Computed values

| Compound | Symmetry | Theory | Electron occupation of the 3d subshell per scandium atom | Centre of gravity of the occupied Sc 3d states with respect to the Fermi energy [eV] | Electron occupation of the 5d subshell per gold atom | Centre of gravity of the occupied Au 5d states with respect to the Fermi energy [eV] | Electron occupation of the 3d subshell per zinc atom | Centre of gravity of the occupied Zn 3d states with respect to the Fermi energy [eV] |
|---|---|---|---|---|---|---|---|---|
| orthorhombic Sc₂AuZn₃ | Fmmm | r2SCAN | 2.1 | -1.90 | 9.6 | -5.13 | 9.9 | -7.39 |